Calculated properties

| Formula | Symmetry | System | Functional | Remark | Result |
|---|---|---|---|---|---|
| Sc3RhNi2Sn3 | - | (10-10)-oriented film, ~13 Å thick, indexed on the ordered crystal's axes, outermost Sc replaced by Hf | optB88-vdW | - | electronic density of states near the Fermi level (within about 0.2 eV) 0.646 states/eV per atom |
| Y4Ru2Ag | - | (0001)-oriented film, ~8 Å thick, indexed on the ordered crystal's axes | optB86b-vdW+U+SOC | - | electronic density of states near the Fermi level (within about 0.2 eV) 0.570 states/eV per atom |
| BaAg2Al | R-3m | (10-10) face, 7.9-Å-thick slab | r2SCAN+D3(BJ) | - | electronic density of states near the Fermi level (within about 0.2 eV) 0.597 states/eV per atom |
| Au2AgZn4 | R-3m | (0001) face, 6.9-Å-thick slab | HSE12s | - | electronic density of states near the Fermi level (within about 0.2 eV) 0.309 states/eV per atom |
| Sc5AuAl4 | P4/mmm | (110) surface, 9.5 Å film | r2SCAN+SOC | - | electronic density of states near the Fermi level (within about 0.2 eV) 0.687 states/eV per atom |
| W2CoNi | C2/m | - | DFT-r2SCAN | - | electronic density of states near the Fermi level (within about 0.2 eV) 0.990 states/eV per atom; ⟨vF⟩ 3.428 10⁵ m/s |
| TaGa2Al | - | (100) film, about 11 Å thick ({110} on the underlying tetragonal axes), with In for the outermost Al | DFT-PBEsol | - | electronic density of states near the Fermi level (within about 0.2 eV) 0.431 states/eV per atom |
| TaNb4CN4 | I4mm | (110) face, 8.8-Å-thick slab | DFT-r2SCAN | - | electronic density of states near the Fermi level (within about 0.2 eV) 0.440 states/eV per atom |
| YZrAs | P4/nmm | - | AM05 | - | electronic density of states near the Fermi level (within about 0.2 eV) 0.925 states/eV per atom |
| AuSn | Pnma | (010) face, 10.7-Å-thick slab | DFT-PBEsol | - | electronic density of states near the Fermi level (within about 0.2 eV) 0.452 states/eV per atom |
| HfRhSi | - | (100)-oriented film, t ≈ 13 Å, outermost Hf atoms replaced with Zr | DFT-HSE06 | - | electronic density of states near the Fermi level (within about 0.2 eV) 0.361 states/eV per atom |
| Po | Pm-3m | (311) surface, 11.9 Å film | DFT-HSE06 | - | electronic density of states near the Fermi level (within about 0.2 eV) 0.424 states/eV per atom |
| NbTi2Te6 | C2/m | - | r2SCAN+D3(BJ) | - | electronic density of states near the Fermi level (within about 0.2 eV) 0.547 states/eV per atom |
| NbAu2 | Cmcm | (001) surface, 9.6 Å film | DFT (LDA) | doubtful: the cells may differ in a second way, such as a distortion that only some of them made, so their differences needn't come from the stated change | electronic density of states near the Fermi level (within about 0.2 eV) 0.506 states/eV per atom |
| TiNb10 | C2/m | (001) surface, 6.2 Å film | r2SCAN+D3(BJ)-ATM | - | electronic density of states near the Fermi level (within about 0.2 eV) 1.095 states/eV per atom |
| CuAl6 | I4/mmm | (101) face, 8.4-Å-thick slab | TM | - | electronic density of states near the Fermi level (within about 0.2 eV) 0.403 states/eV per atom |
| YCoGe2 | Cmcm | - | SG4 | - | electronic density of states near the Fermi level (within about 0.2 eV) 0.495 states/eV per atom |
| Mo4C3 | R3m | - | DFT-PBEsol | - | electronic density of states near the Fermi level (within about 0.2 eV) 0.531 states/eV per atom; G_Hill 129.6 GPa; VRH-averaged elastic modulus E 342.9 GPa; elastic stiffness coefficient c11 510.2 GPa; elastic stiffness coefficient c12 193.5 GPa; elastic stiffness coefficient c13 243.8 GPa |
| SnGe2 | I4_1/amd | - | DFT-HSE06 | - | electronic density of states near the Fermi level (within about 0.2 eV) 0.014 states/eV per atom |
| TaTi2O6 | P4_2/mnm | (001) face, 13.4-Å-thick slab | BLYP | - | electronic density of states near the Fermi level (within about 0.2 eV) 0.341 states/eV per atom; spin polarization near the Fermi level 27.71 %; highest spin magnetic moment among all atomic sites 0.579 μB |
| MoSi2-type Au2Al | - | (101) face, 6.2-Å-thick slab | DFT-r2SCAN | - | electronic density of states near the Fermi level (within about 0.2 eV) 0.346 states/eV per atom |
| NbPd7 | I4/mmm | - | DFT-PBEsol | - | electronic density of states near the Fermi level (within about 0.2 eV) 0.545 states/eV per atom; G_Hill 85.20 GPa; VRH-averaged elastic modulus E 225.3 GPa; elastic stiffness coefficient c11 290.2 GPa; elastic stiffness coefficient c12 169.3 GPa; elastic stiffness coefficient c13 173.6 GPa |
| Ir4CuGa3 | I4/mmm | - | DFT-HSE06 | - | electronic density of states near the Fermi level (within about 0.2 eV) 0.210 states/eV per atom |
| La2RhSn4 | Amm2 | (010) face, 11.5-Å-thick slab | DFT (LDA) | - | electronic density of states near the Fermi level (within about 0.2 eV) 0.748 states/eV per atom |
| La2Rh3Zn | P6_3/mmc | (10-10) face, 9.6-Å-thick slab | DFT-PBEsol | - | electronic density of states near the Fermi level (within about 0.2 eV) 0.688 states/eV per atom |
| YPt2Sn | P6_3/mmc | - | DFT-PBEsol | - | electronic density of states near the Fermi level (within about 0.2 eV) 0.443 states/eV per atom |
| ordered Zr0.75Ti0.25Te2 | R-3m | ultrathin sheet, 1L nanosheet | r2SCAN+D3(BJ) | doubtful | electronic density of states near the Fermi level (within about 0.2 eV) 0.208 states/eV per atom |
| SrMgZnGe2 | I-4m2 | (100) face, 8.8-Å-thick slab | DFT-PBEsol | - | electronic density of states near the Fermi level (within about 0.2 eV) 0.359 states/eV per atom |
| YCoAl2 | Cmcm | (001) face, 3.5-Å-thick slab | SOGGA | doubtful | electronic density of states near the Fermi level (within about 0.2 eV) 1.029 states/eV per atom |
| Mg4Ag5Bi | P4/mmm | (110) surface, 9.5 Å film | DFT-PBEsol | - | electronic density of states near the Fermi level (within about 0.2 eV) 0.337 states/eV per atom |
| half-Heusler TmPtSb | - | - | DFT-HSE06 | - | electronic density of states near the Fermi level (within about 0.2 eV) 2.531 states/eV per atom; spin polarization near the Fermi level -95.72 %; highest spin magnetic moment among all atomic sites 1.833 μB |
| UBN | Cmcm | (100) face, 3.5-Å-thick slab | optPBE-vdW | - | electronic density of states near the Fermi level (within about 0.2 eV) 2.754 states/eV per atom |